LaNiBi (space group F-43m, No. 216), (110) slab, 11.7 Å film
functional: HSE06
electron affinity: 3.1 eV

MgSnZn2O4 (space group Cm, No. 8), (010) slab, 8.4 Å film
functional: HSE12
electron affinity: 2.5 eV

LiRaFeF6 (space group P312, No. 149), (11-20) slab, 5.3 Å film
functional: HSE06
electron affinity: 3.5 eV

NaLiBe2P2 (space group P-3m1, No. 164), (11-20) slab, 5.5 Å film
functional: HSE06
electron affinity: 3.1 eV